DFT results

compound  space group  system  functional  remark  electron affinity χ [eV]  observed
strontium magnesium fluoride  Cmcm, #63  (100) face, top layer SrMgF4, then SrMgF4, from the bulk band edges  r2SCAN  -  0.19  -
Bi2K4Zn  C2221, #20  (010) face, top layer a half-occupied layer of K, then K2Zn, from the bulk band edges  HSE06  -  1.61  -
Ba7Nb(BO3)6  R-3  (3-2-12) surface, ending in O over 2 O, from the bulk band edges  r2SCAN  -  1.87  -
CsF4V  P2/c, #13  (10-1) face, top layer 3 F, then 2 V, from the bulk band edges  HSE06  -  3.73  -
trigonal tellurium  P3121, #152  (10-10) face, top layer Te, then Te and Te, from the bulk band edges  HSE06  -  4.26  Te (P3121): electron affinity 4.6 eV
BaSrHf2O6  I-42m  (001) surface, ending in BaSrO2 over Hf2O4, from the bulk band edges  HSE06  -  -0.68  -
YAgTeS  R-3m  (0001) surface, ending in Ag over Te, from the bulk band edges  r2SCAN+rVV10  -  3.11  -
ordered Hg0.5Cd0.5Te  Cm, #8  (30-1) face, top layer a half-occupied layer of HgCdTe2, then HgCdTe2, from the bulk band edges  HSE06  -  4.87  -
orthorhombic distrontium silicide  Pnma, #62  (101) face, top layer Sr, then SrSi, from the bulk band edges  HSE06  -  1.75  -
emplectite (BiCuS2)  -  (001) face, top layer S, then Cu, from the bulk band edges  r2SCAN+rVV10  -  4.69  -
ordered In0.5GaAl0.5O3  C2/c, #15  (110) face, top layer O, then In, from the bulk band edges  r2SCAN  -  4.37  -
AgAlF6Mg  P-31c, #163  (10-12) face, top layer 3 F, then F, from the bulk band edges  r2SCAN  -  3.48  -
ordered Mg0.5Hg0.5S  P-4m2, #115  (001) face, top layer a half-occupied layer of Hg, then S, from the bulk band edges  HSE06  -  4.46  -
manganese gallate  Fd-3m, #227  (110) face, top layer a half-occupied layer of Ga, then O, from the bulk band edges  r2SCAN+U  -  3.77  -
perovskite O3TiY  Pnma, #62  (100) face, top layer 2 O, then Y, from the bulk band edges  HSE06  -  1.62  -
BaB2O4  R3c  (11-20) surface, ending in O over O and 2 Ba, from the bulk band edges  r2SCAN  -  0.29  -
molybdenum dinitride  P63/mmc, #194  (10-10) face, top layer Mo, then 4 N, from the bulk band edges  HSE06  -  2.91  -
C3CoN3Sr3  P63/m, #176  (11-20) face, top layer N (out of SrN), then Sr (out of SrN), N (out of SrN), C, Sr (out of SrN) and SrCN, from the bulk band edges  HSE06  -  0.96  -
BaH8Mg2Os  P42/mmc, #131  (102) face, top layer a half-occupied layer of H, then Mg, from the bulk band edges  HSE06  -  2.14  -
Ba2ZnSe3  Pnma  (001) surface, ending in Ba over Se, from the bulk band edges  HSE06  -  1.94  -
Hg2CdS3  Cc  (13-3) surface, ending in Hg2CdS3 over Hg2CdS3, from the bulk band edges  r2SCAN+rVV10  -  5.65  -
ordered Mg0.5Zn0.5O  I-42d, #122  (102) face, top layer MgZnO2, then MgZnO2, from the bulk band edges  r2SCAN  -  3.48  -
ordered Hf0.875Zr0.125O2  P-1, #2  (11-3) face, top layer 4 O, then 4 O and 4 O, from the bulk band edges  r2SCAN  -  2.71  -
Cu2Al2TeS3  C2  (11-1) surface, ending in CuAlTeS over Cu, from the bulk band edges  HSE06  -  3.79  -
Mg2C  Fm-3m  (111) surface, ending in Mg over C, from the bulk band edges  HSE06  -  1.84  -
WSeS  P-3m1  (0001) surface, ending in S over W, S and Se, from the bulk band edges  HSE06  -  4.18  -
zircon-type holmium phosphate  -  (100) face, top layer O, then HoPO2, from the bulk band edges  r2SCAN  4f levels left out  1.16  -
silver thioarsenate  Pmn21, #31  (110) face, top layer Ag, then S, from the bulk band edges  r2SCAN  -  4.80  -
Rb2C6O4Br2·2H2O  P21/c, #14  (11-1) face, top layer Br (out of BrH), then a half-occupied layer of Rb2O2, H (out of BrH) and OH, from the bulk band edges  HSE06  -  3.13  -
clinopyroxene zinc metasilicate  -  (110) face, top layer O, then Zn, from the bulk band edges  r2SCAN  -  4.10  -
HfLa2Se5  Pnma, #62  (011) face, top layer La, then Se, from the bulk band edges  HSE06  -  3.12  -
Ga(IO3)3  P63  (10-10) surface, ending in O over O, I and O, from the bulk band edges  HSE06  -  4.40  -